DFT results

Task: estimate the RPBE at r2SCAN's lattice result for the Si_In defect in CuAu-type As₂GaIn (alternate (001) planes of In and Ga, unlike the mostly random real alloy, charge +1, D2d-symmetric).
Answer: mean Si–As distance over 4 neighbors of the defect Si atom in a 64-site cell with one k-point 2.415 angstrom